InGaTe2 (Pm); a calculation of effective masses (r²SCAN on HSE06+D3's structure, without spin-orbit coupling); hole mass in the lightest direction: 0.09 mₑ; hole mass in the heaviest direction: 0.80 mₑ; holes' distance to the next band at their edge: 1.18 eV; electrons' least distance to the next band, among the states near their edge: 0.02 eV; holes' least distance to the next band, among the states near their edge: 1.08 eV; mean mass of the heavier carrier in r2SCAN: 0.29 mₑ
MgCdS2 (R-3m); a calculation of effective masses (r²SCAN on HSE06's structure, without spin-orbit coupling); hole mass in the lightest direction: 0.98 mₑ; hole mass in the heaviest direction: 1.24 mₑ; holes' distance to the next band at their edge: 0.00 eV; least vertical distance from the electrons' band to the next, near its edge, in r2SCAN: 2.53 eV; holes' least distance to the next band, among the states near their edge: 0.00 eV
CuInGe2P4 (No. 7); DFT-r2SCAN; hole mass in the lightest direction: 0.26 mₑ; hole mass in the heaviest direction: 0.93 mₑ; density-of-states mass of the holes: 0.60 mₑ; holes' distance to the next band at their edge: 0.07 eV; holes' least distance to the next band, among the states near their edge: 0.03 eV; distance from the holes' edge to the other spin's: 0.00 eV
ZnGa2SiN4 (No. 121); a calculation of effective masses (r²SCAN on HSE06's structure, without spin-orbit coupling); hole mass in the lightest direction: 1.46 mₑ; hole mass in the heaviest direction: 1.88 mₑ; holes' distance to the next band at their edge: 0.99 eV; electrons' least distance to the next band, among the states near their edge: 0.85 eV; holes' least distance to the next band, among the states near their edge: 0.10 eV
Th2AsON (No. 156); a calculation of effective masses (r²SCAN on HSE06's structure, without spin-orbit coupling); hole mass in the lightest direction: 0.82 mₑ; hole mass in the heaviest direction: 1.79 mₑ; holes' distance to the next band at their edge: 0.00 eV; electrons' least distance to the next band, among the states near their edge: 1.55 eV; holes' least distance to the next band, among the states near their edge: 0.00 eV; mean mass of the heavier carrier in r2SCAN: 1.00 mₑ
KTlSe (No. 129); a calculation of effective masses (r²SCAN on HSE06's structure, without spin-orbit coupling); hole mass in the lightest direction: 0.72 mₑ; hole mass in the heaviest direction: 1.17 mₑ; holes' distance to the next band at their edge: 0.16 eV; electrons' least distance to the next band, among the states near their edge: 0.00 eV; holes' least distance to the next band, among the states near their edge: 0.00 eV; mean mass of the heavier carrier in r2SCAN: 0.83 mₑ
LaTaON2 perovskite (No. 74); a calculation of effective masses (r²SCAN on HSE06's structure, without spin-orbit coupling); hole mass in the lightest direction: 0.87 mₑ; hole mass in the heaviest direction: 5.06 mₑ; holes' distance to the next band at their edge: 0.21 eV; electrons' least distance to the next band, among the states near their edge: 0.08 eV; holes' least distance to the next band, among the states near their edge: 0.13 eV; distance from the electrons' edge to the other spin's: 0.00 eV
SrO (No. 194); a calculation of effective masses (r²SCAN on HSE06's structure, without spin-orbit coupling); hole mass in the lightest direction: 0.47 mₑ; hole mass in the heaviest direction: 3.91 mₑ; holes' distance to the next band at their edge: 0.29 eV; electrons' least distance to the next band, among the states near their edge: 3.59 eV; holes' least distance to the next band, among the states near their edge: 0.20 eV
ZnTeO4 (No. 13); a calculation of effective masses (r²SCAN on HSE06's structure, without spin-orbit coupling); hole mass in the lightest direction: 1.78 mₑ; hole mass in the heaviest direction: 3.81 mₑ; holes' distance to the next band at their edge: 0.53 eV; electrons' least distance to the next band, among the states near their edge: 3.11 eV; holes' least distance to the next band, among the states near their edge: 0.26 eV
Ca6SiN2Se (No. 123); a calculation of effective masses (r²SCAN on HSE06's structure, without spin-orbit coupling); hole mass in the lightest direction: 0.31 mₑ; hole mass in the heaviest direction: 1.52 mₑ; holes' distance to the next band at their edge: 0.00 eV; electrons' least distance to the next band, among the states near their edge: 0.02 eV; holes' least distance to the next band, among the states near their edge: 0.00 eV; mean mass of the heavier carrier in r2SCAN: 0.42 mₑ
HgI2 (No. 62); a calculation of effective masses (r²SCAN on HSE06+D3's structure, without spin-orbit coupling); hole mass in the lightest direction: 1.01 mₑ; hole mass in the heaviest direction: 8.88 mₑ; holes' distance to the next band at their edge: 0.09 eV; electrons' least distance to the next band, among the states near their edge: 0.17 eV; holes' least distance to the next band, among the states near their edge: 0.00 eV; vs measured: HgI2 (phase not stated): hole mass = 1.025 m_e (in the basal plane, polaron mass, at 5 K or lower, cyclotron resonance)
CsNaCd3O4 (Cm); a calculation of effective masses (r²SCAN on HSE06's structure, without spin-orbit coupling); hole mass in the lightest direction: 1.32 mₑ; hole mass in the heaviest direction: 15.24 mₑ; holes' distance to the next band at their edge: 0.09 eV; electrons' least distance to the next band, among the states near their edge: 3.50 eV; holes' least distance to the next band, among the states near their edge: 0.03 eV
Cs2RhTlH6 (Fm-3m); a calculation of effective masses (r²SCAN on HSE06's structure, without spin-orbit coupling); hole mass in the lightest direction: 6.33 mₑ; hole mass in the heaviest direction: 6.33 mₑ; holes' distance to the next band at their edge: 0.12 eV; electrons' least distance to the next band, among the states near their edge: 0.00 eV; holes' least distance to the next band, among the states near their edge: 0.00 eV; distance from the electrons' edge to the other spin's: 0.00 eV
SrSnTeO6 (No. 149); a calculation of effective masses (r²SCAN on HSE06's structure, without spin-orbit coupling); hole mass in the lightest direction: 4.90 mₑ; hole mass in the heaviest direction: 8.36 mₑ; holes' distance to the next band at their edge: 0.33 eV; electrons' least distance to the next band, among the states near their edge: 3.07 eV; holes' least distance to the next band, among the states near their edge: 0.01 eV
KSbI4 (C2/m); a calculation of effective masses (r²SCAN on HSE06+D3's structure, without spin-orbit coupling); hole mass in the lightest direction: 0.33 mₑ; hole mass in the heaviest direction: 2.86 mₑ; holes' distance to the next band at their edge: 0.62 eV; electrons' least distance to the next band, among the states near their edge: 0.29 eV; holes' least distance to the next band, among the states near their edge: 0.40 eV; distance from the electrons' edge to the other spin's: 0.00 eV
CaFeAgAs2 (No. 14); DFT-r2SCAN; hole mass in the lightest direction: 0.27 mₑ; hole mass in the heaviest direction: 2.58 mₑ; density-of-states mass of the holes: 0.61 mₑ; holes' distance to the next band at their edge: 0.16 eV; holes' least distance to the next band, among the states near their edge: 0.00 eV; distance from the holes' edge to the other spin's: 0.00 eV
LiAlAs2O7 (No. 5); a calculation of effective masses (r²SCAN on HSE06's structure, without spin-orbit coupling); hole mass in the lightest direction: 1.72 mₑ; hole mass in the heaviest direction: 6.75 mₑ; holes' distance to the next band at their edge: 0.44 eV; least vertical distance from the electrons' band to the next, near its edge, in r2SCAN: 2.91 eV; holes' least distance to the next band, among the states near their edge: 0.18 eV
Sr2YTaO6 (No. 87); a calculation of effective masses (r²SCAN on HSE06's structure, without spin-orbit coupling); hole mass in the lightest direction: 2.90 mₑ; hole mass in the heaviest direction: 5.45 mₑ; holes' distance to the next band at their edge: 0.28 eV; electrons' least distance to the next band, among the states near their edge: 0.00 eV; holes' least distance to the next band, among the states near their edge: 0.00 eV
BN (R3m); a calculation of effective masses (r²SCAN on HSE06's structure, without spin-orbit coupling); hole mass in the lightest direction: 0.66 mₑ; hole mass in the heaviest direction: 38.63 mₑ; holes' distance to the next band at their edge: 3.00 eV; least vertical distance from the electrons' band to the next, near its edge, in r2SCAN: 5.00 eV; holes' least distance to the next band, among the states near their edge: 3.00 eV
CuZn4PS3 (P3m1); a calculation of effective masses (r²SCAN on HSE06's structure, without spin-orbit coupling); hole mass in the lightest direction: 0.18 mₑ; holes' distance to the next band at their edge: 0.00 eV; electrons' least distance to the next band, among the states near their edge: 0.62 eV; holes' least distance to the next band, among the states near their edge: 0.00 eV; distance from the electrons' edge to the other spin's: 0.00 eV; distance from the holes' edge to the other spin's: 0.00 eV
chalcopyrite BeCN2; a calculation of effective masses (r²SCAN on HSE06's structure, without spin-orbit coupling); hole mass in the lightest direction: 0.71 mₑ; hole mass in the heaviest direction: 0.72 mₑ; holes' distance to the next band at their edge: 0.28 eV; electrons' least distance to the next band, among the states near their edge: 3.71 eV; holes' least distance to the next band, among the states near their edge: 0.21 eV
BaSrBiTaO6 (No. 4); DFT-r2SCAN; hole mass in the lightest direction: 0.67 mₑ; hole mass in the heaviest direction: 1.31 mₑ; density-of-states mass of the holes: 1.78 mₑ; holes' distance to the next band at their edge: 0.00 eV; holes' least distance to the next band, among the states near their edge: 0.00 eV; distance from the holes' edge to the other spin's: 0.00 eV
CdSnP2 chalcopyrite; a calculation of effective masses (r²SCAN on HSE06+D3's structure, without spin-orbit coupling); hole mass in the lightest direction: 0.31 mₑ; hole mass in the heaviest direction: 0.45 mₑ; holes' distance to the next band at their edge: 0.12 eV; electrons' least distance to the next band, among the states near their edge: 0.63 eV; holes' least distance to the next band, among the states near their edge: 0.06 eV; mean mass of the heavier carrier in r2SCAN: 0.39 mₑ
Ra2AcTaO6 (No. 146); a calculation of effective masses (r²SCAN on HSE06's structure, without spin-orbit coupling); hole mass in the lightest direction: 3.14 mₑ; hole mass in the heaviest direction: 7.09 mₑ; holes' distance to the next band at their edge: 0.12 eV; electrons' least distance to the next band, among the states near their edge: 0.88 eV; holes' least distance to the next band, among the states near their edge: 0.04 eV
NaCuZrSe3 (No. 62); a calculation of effective masses (r²SCAN on HSE06's structure, without spin-orbit coupling); hole mass in the lightest direction: 0.36 mₑ; holes' distance to the next band at their edge: 0.02 eV; electrons' least distance to the next band, among the states near their edge: 0.00 eV; holes' least distance to the next band, among the states near their edge: 0.00 eV; distance from the electrons' edge to the other spin's: 0.00 eV; distance from the holes' edge to the other spin's: 0.00 eV
AgBiS2 (R-3m); a calculation of effective masses (r²SCAN on HSE06's structure, without spin-orbit coupling); hole mass in the lightest direction: 0.328 mₑ; hole mass in the heaviest direction: 0.403 mₑ; holes' distance to the next band at their edge: 0.69 eV
NaMgSb (No. 62); a calculation of effective masses (r²SCAN on HSE06+D3's structure, without spin-orbit coupling); hole mass in the lightest direction: 0.22 mₑ; hole mass in the heaviest direction: 2.75 mₑ; holes' distance to the next band at their edge: 0.19 eV; electrons' least distance to the next band, among the states near their edge: 0.00 eV; holes' least distance to the next band, among the states near their edge: 0.09 eV; mean mass of the heavier carrier in r2SCAN: 0.51 mₑ
LaCdI5 (No. 12); a calculation of effective masses (r²SCAN on HSE06+D3's structure, without spin-orbit coupling); hole mass in the lightest direction: 0.64 mₑ; hole mass in the heaviest direction: 2.15 mₑ; holes' distance to the next band at their edge: 0.37 eV; electrons' least distance to the next band, among the states near their edge: 0.14 eV; holes' least distance to the next band, among the states near their edge: 0.13 eV; distance from the electrons' edge to the other spin's: 0.00 eV
TlAgS (No. 62); a calculation of effective masses (r²SCAN on HSE06+D3's structure, without spin-orbit coupling); hole mass in the lightest direction: 0.57 mₑ; hole mass in the heaviest direction: 1.01 mₑ; holes' distance to the next band at their edge: 0.45 eV; electrons' least distance to the next band, among the states near their edge: 0.24 eV; holes' least distance to the next band, among the states near their edge: 0.09 eV; mean mass of the heavier carrier in r2SCAN: 0.68 mₑ
chalcopyrite CuGaSe2; a calculation of effective masses (r²SCAN on HSE06's structure, without spin-orbit coupling); hole mass in the lightest direction: 0.48 mₑ; hole mass in the heaviest direction: 0.80 mₑ; holes' distance to the next band at their edge: 0.12 eV; electrons' least distance to the next band, among the states near their edge: 1.55 eV; holes' least distance to the next band, among the states near their edge: 0.04 eV; mean mass of the heavier carrier in r2SCAN: 0.66 mₑ; vs measured: hole mass = 1.2 m_e
Sr2MgTeO6 (I4/m); a calculation of effective masses (r²SCAN on HSE06's structure, without spin-orbit coupling); hole mass in the lightest direction: 1.17 mₑ; hole mass in the heaviest direction: 2.84 mₑ; holes' distance to the next band at their edge: 0.00 eV; electrons' least distance to the next band, among the states near their edge: 2.48 eV; holes' least distance to the next band, among the states near their edge: 0.00 eV
InTe (No. 166); a calculation of effective masses (r²SCAN on HSE06's structure, without spin-orbit coupling); hole mass in the lightest direction: 0.165 mₑ; hole mass in the heaviest direction: 1.591 mₑ; holes' distance to the next band at their edge: 0.92 eV; mean mass of the heavier carrier: 0.41 mₑ; vs measured: InTe (tetragonal, I4/mcm): hole mass = 0.26 m_e